formula & symmetry & case & theory & remark & result \\
\hline
NiSi & Pnma & I migration by the interstitial mechanism, at rest I takes a site of Si and pushes that atom out, at the highest saddle for diffusion along [010], I next to 5 Ni and 4 Si, host Ni/Si displaced off the lattice sites & DFT-r2SCAN & - & I Bader charge -0.08 e; V$_{Bader}$(I) 19.6 Å³ \\
RhAl & No. 221 & iodine interstitial, most stable site, I next to 2 Al and 4 Rh, host Al displaced off the lattice sites & DFT-r2SCAN & - & I Bader charge -0.53 e; V$_{Bader}$(I) 19.6 Å³ \\
fluorinated monoclinic HfO$_{2}$($\bar{1}$11) surface (18.3 F/nm²) & - & I atom (bonded to Hf, and to Hf of the surface) of intact adsorbed HfI4, coverage 0.76 per nm² & r2SCAN on r2SCAN+rVV10 geometries & the surface is metastable, as it has a lower form; at best metastable, as a reacted form is lower; a bond of the surface opens & Bader atomic charge q(I) in the electronic ground state -0.49 e; Bader atomic charge q(I) in the core-hole final state, hole charge counted 0.11 e; adsorbate's uptake of Bader electrons in response to core ionisation (overstates the charge transfer) 0.24 \\
Pt & No. 225 & iodine interstitial, most stable site, I next to 9 Pt, host Pt displaced off the lattice sites & DFT-r2SCAN & run without spin, though r2SCAN would give the crystal moments & I Bader charge 0.72 e; V$_{Bader}$(I) 15.6 Å³ \\
RuSi & No. 221 & I bound to the Ru vacancy, I next to 8 Si and 6 Ru & DFT-r2SCAN & - & I Bader charge -0.22 e; V$_{Bader}$(I) 18.5 Å³ \\